Calculated properties

HSE06 at r²SCAN's lattice predicts that H_i in alpha-tin(II) oxide (space group P4/nmm) (charge state +1, C1 symmetry, close to Cs) (remark: the structure may be metastable in r2SCAN) has a bond length H-O (at the defect) of 0.980 Å.